Crystal & Symmetry & Case & Method & Remark & Result \\
\hline
MoTi & Pmmn & (0 1 0) surface plane, film thickness 7.9 Å & WC & - & density of states within about 0.2 eV of the Fermi level 1.113 states/eV per atom \\
Au5Sc & C2/m & (0 1 0) surface plane, film thickness 4.1 Å & MS1 & - & density of states within about 0.2 eV of the Fermi level 0.490 states/eV per atom \\
CoIrTa & P6_3/mmc & (10-10) surface plane, film thickness 7.3 Å & r2SCAN & - & density of states within about 0.2 eV of the Fermi level 0.628 states/eV per atom \\
In2Sc3Se6 & C2/m & (0 1 0) surface plane, film thickness 5.8 Å & r2SCAN & - & density of states within about 0.2 eV of the Fermi level 0.763 states/eV per atom \\
Fe4Co & P-3m1 & (10-10) surface, 8.4 Å film & PBEsol & doubtful & density of states within about 0.2 eV of the Fermi level 1.396 states/eV per atom; spin polarisation near the Fermi level 0.58 %; largest spin moment on one atom 2.304 μB \\
Ir8Ti & I4/mmm & (1 1 0) surface plane, film thickness 11.5 Å & LDA & - & density of states within about 0.2 eV of the Fermi level 1.232 states/eV per atom \\
Zr2S & P-3m1 & (11-20) surface, 7.0 Å film & r²SCAN+SOC & - & density of states within about 0.2 eV of the Fermi level 0.910 states/eV per atom \\
MnFe3 & P4/mmm & (110) surface, 5.9 Å film & GAM & - & density of states within about 0.2 eV of the Fermi level 1.054 states/eV per atom; spin polarisation near the Fermi level -67.42 %; largest spin moment on one atom 3.429 μB \\
Ge3C & R-3m & (11-20) surface, 7.3 Å film & PBEsol & - & density of states within about 0.2 eV of the Fermi level 0.444 states/eV per atom \\
CuTeY2 & - & (010)-oriented slab, ca. 11 Å thick, in the ordered crystal's own setting & r2SCAN & - & density of states within about 0.2 eV of the Fermi level 0.635 states/eV per atom \\
CHf2Mg & R3m & (11-20) surface plane, film thickness 4.9 Å & HSE06 & - & density of states within about 0.2 eV of the Fermi level 0.781 states/eV per atom \\
CrN3TiZr & I4mm & (1 1 0) surface plane, film thickness 6.5 Å & PBEsol & - & density of states within about 0.2 eV of the Fermi level 0.283 states/eV per atom; spin polarisation near the Fermi level 2.85 %; largest spin moment on one atom 2.480 μB \\
N2TaY & Pnma & (0 1 0) surface plane, film thickness 6.4 Å & HSE06 & - & density of states within about 0.2 eV of the Fermi level 0.355 states/eV per atom \\
Zr3ZnO & Cmcm & (110) surface, 12.9 Å film & r2SCAN & - & density of states within about 0.2 eV of the Fermi level 0.763 states/eV per atom \\
CaRhSn2 & - & (001)-oriented slab, about 15 Å thick, with gallium in place of the outermost tin & rVV10 & - & density of states within about 0.2 eV of the Fermi level 0.434 states/eV per atom \\
NbRh & - & (101)-oriented slab, about 11 Å thick, with vanadium in place of the outermost niobium & HSE06 & - & density of states within about 0.2 eV of the Fermi level 0.510 states/eV per atom; spin polarisation near the Fermi level 14.93 %; largest spin moment on one atom 2.275 μB \\